First-principles data

At the r2SCAN+rVV10//rev-vdW-DF2 level, the reaction Ru(acac)2(CO)2* → Ru(acac)(CO)2* + acac* on Al-terminated RuAl(100) precovered with 22.3 Ru per nm² (1.61 nm² cell, acac: acetylacetonate) (remark: the same calculation in rev-vdW-DF2 missed its lab check on clean surfaces' barriers; may include the slab's own magnetism; the program warned about an electronic state; the search may have missed a lower arrangement of the layer; DFT didn't follow the whole path) shows a forward activation barrier from the adsorbed reactant of 0.58 eV.